DFT results

HfZrO4 [Pc], N on O's site next to Y on Zr's site, polar orthorhombic phase, Hf and Zr in alternate (001) planes, charge +1, spin 1/2, on the O site with 2 Hf and 1 Zr at a mean 2.11 Å, about C1 symmetry
functional: r2SCAN on HSE06 geometries
summed spin population Σρ(Hf): 0.00 electrons
summed spin population Σρ(N): 0.66 electrons
summed spin population Σρ(O): 0.31 electrons
summed spin population Σρ(Y): 0.02 electrons
summed spin population Σρ(Zr): 0.01 electrons

ferroelectric orthorhombic hafnia, Ta–N complex (Ta_Hf–N_O), defect charge +1, S = 1/2, O position (3 × Hf, d_avg = 2.10 Å), ~C1 point symmetry
functional: DD-PBE0 on HSE06 geometries
remark: the electron may be partly the host's own
summed spin population Σρ(Hf): -0.01 electrons
summed spin population Σρ(N): 0.82 electrons
summed spin population Σρ(O): 0.20 electrons
summed spin population Σρ(Ta): -0.01 electrons